Computed values

formula, case, theory, remark, Ga 1s XPS binding energy shift (initial-state approximation) referenced to the mean of all Ga sites in the defect-free film [eV], initial-state Ga 1s core-level binding energy shift relative to the same atom in the defect-free structure [eV]
low-density a-InGaZnO4 (ρ = 5.24 g/cm³), "Ga atom (bonded to 4 O; 3.03 Å from the defect) at an O vacancy (charge 0; the missing O was bonded to 1 Ga and 2 Zn; nearest metals Ga at 1.6 Å, Zn at 1.7 Å, Zn at 2.1 Å, Zn at 2.9 Å and Ga at 3.0 Å)", DFT-r2SCAN, not checked against measurements; a learned potential made the glass; includes a lasting rearrangement of the glass; with the core hole its sign may differ, -0.02, 0.18